Calculated properties

lead zirconium tin oxide (Pb2ZrSnO6) (space group P4mm, #99) by DFT-PBEsol -> calculated band gap 2.29 eV